monoclinic La2TiVO6(001) surface (space group P21/c) by r²SCAN → surface energy 1.29 J/m2
cubic Ag5Ta4O12(311) surface (space group F-43m) by r²SCAN (remark: perhaps lowered by a distortion) → surface energy 0.75 J/m2
orthorhombic TiTaAl2(121) surface (space group Pmmn) by r²SCAN → surface energy 1.96 J/m2
antiperovskite La3SnC(100) surface by r2SCAN+rVV10 → surface energy 0.90 J/m2
orthorhombic NaPd2Pt6Si6(011) surface (space group Cmm2) by r²SCAN → surface energy 1.20 J/m2
orthorhombic Li2Ga2TiGeO8(001) surface (space group P212121) by r²SCAN → surface energy 0.83 J/m2
orthorhombic BaHgSe2(010) surface (space group Pca21) by r2SCAN+rVV10 → surface energy 0.45 J/m2
cubic CaPt12Zn3(321) surface (space group Im-3m) by r²SCAN → surface energy 1.74 J/m2
6H-BaTcO3 (space group P63/mmc), (10-12) surface by r²SCAN (remark: perhaps lowered by a distortion) → surface energy 1.37 J/m2
rhombohedral Li3Ta8Ru3Ir5Sn3Ge5(11-20) surface (space group R3m) by r²SCAN → surface energy 2.25 J/m2
monoclinic La4PdO7(20-1) surface (space group C2/m) by r²SCAN → surface energy 0.74 J/m2
BaPd2Sn (space group Pmmn), (001) surface by r²SCAN → surface energy 0.47 J/m2
Pt2SiP6 (space group P21/c), (010) surface by r²SCAN → surface energy 1.15 J/m2
orthorhombic Ni5Ta11O32(110) surface (space group Cmmm) by r²SCAN → surface energy 1.35 J/m2
monoclinic Ba2HfS6(001) surface (space group P21) by r2SCAN+rVV10 → surface energy 0.16 J/m2
triclinic Li2Mo3Te4(110) surface (space group P-1) by r2SCAN+rVV10 → surface energy 0.50 J/m2